Calculated properties

DFT (r2SCAN) gives Pd₂IrMg₈ (Immm) an unscreened Drude plasma frequency ħω_p of 5.20 eV, a lowest bare plasma energy over all polarisations of 4.09 eV, a lowest plasmon energy ħω_pl of 11.99 eV, a LSPR quality factor −ε′/ε″ (λ = 633 nm) of 0.76, a solar absorptance α_s (opaque) of 31 % and a daylight transmission at 10 nm thickness of 32 %.
DFT (r2SCAN) predicts that Al₈La₃Ca (R3m) has a volume per atom of 22.1 Å3/atom.
DFT (r2SCAN) predicts that Bi₃AgPd₁₂ (P4/mmm) has a ρλ figure of merit along the worst transport axis of 46.3 ×10⁻¹⁶ Ω m².
DFT (r2SCAN) gives TaZr₂C₃ (Pnma) an unscreened Drude plasma frequency ħω_p of 5.02 eV, a lowest bare plasma energy over all polarisations of 4.90 eV, a lowest plasmon energy ħω_pl of 17.23 eV, a solar absorptance α_s (opaque) of 51 %, a daylight transmission at 10 nm thickness of 42 % and a spectral width of the hyperbolic regime of 0.00 eV.
DFT (r2SCAN) gives Ru₃ZrSc₂ (P3̄m1) an average Bader volume of Sc of 10.0 Å3, an average Bader volume of Zr of 13.1 Å3 and an average Bader volume of Ru of 22.2 Å3.
DFT (r2SCAN) gives In₅Ba₅O₁₂ (P1̄) a shear elastic modulus of 41.0 GPa, a Young's modulus (Y) of 108 GPa, a Poisson's ratio σ of 0.32, a density of 6.45 g/cm³, a bulk modulus of 98.1 GPa and a universal elastic anisotropy (A_U) of 0.36.
DFT (r2SCAN) gives ZnIr₂Ge (P4/mmm) a ΔH_f of -0.18 eV/atom.
r2SCAN+rVV10 predicts that TcTl₂I₂Br₄ (C2/m) has a conduction-band effective mass of 1.80 mₑ.
DFT (r2SCAN) gives AlPd₃Li₂ (P3̄m1) an unscreened Drude plasma frequency ħω_p of 5.46 eV, a lowest bare plasma energy over all polarisations of 5.13 eV, a LSPR quality factor −ε′/ε″ (λ = 633 nm) of 0.75, a solar absorptance α_s (opaque) of 30 %, a daylight transmission at 10 nm thickness of 30 % and a spectral width of the hyperbolic regime of 0.00 eV.
DFT (r2SCAN) gives Ag₆Ca₂Ba (P6/mmm) a partial DOS of Ba 5d states at E_F per eV and Ba atom of 0.61, a partial DOS of Ca 3d states at E_F per eV and Ca atom of 0.39 and a partial DOS of Ag 4d states at E_F per eV and Ag atom of 0.027.
DFT (r2SCAN) predicts that Ag3F (P21/m) has an electric field gradient (EFG) V_zz at fluorine nuclei of 4.91 ×10²¹ V/m² and a (V_xx − V_yy)/V_zz at the F site of 0.58.
DFT (r2SCAN) predicts that Rh2PtZn3 (P-3m1) has an average Bader volume of Rh of 16.1 Å3, an average Bader volume of Pt of 18.4 Å3 and an average Bader volume of Zn of 10.2 Å3.
DFT (r2SCAN) gives CsKHfO3 (Cmcm) a DOS effective mass m_d* of the conduction band of 0.45 mₑ, an effective conduction band density of states (300 K) of 7.7e+18 cm⁻³, an energy separation to the next conduction band of 1.13 eV, a hole effective mass of 2.7 mₑ, a valence-band density-of-states effective mass of 5.2 mₑ and a N_v at 300 K of 2.9e+20 cm⁻³.
r2SCAN+rVV10 predicts that Cd₂PbRb₂Te₄ (C2/m) has a ΔH_f of -0.81 eV/atom.
DFT (r2SCAN) predicts that CaIrCu (Imma) has a stiffness matrix element C44 of 58.5 GPa, a stiffness matrix element C55 of 68.3 GPa and a stiffness matrix element C66 of 41.5 GPa.
DFT (r2SCAN) gives CuZr₃ (Imm2) a DOS(E_F) of 0.83 per eV per atom.